Simulation summary

formula	symmetry	method	effective mass of electrons [mₑ]
triclinic SbAsN$_2$O$_2$	P1	mBJ	0.76
orthorhombic Ga$_2$Te$_5$ (digallium pentatelluride)	Cmc2$_1$	r²SCAN+D3(BJ)	0.31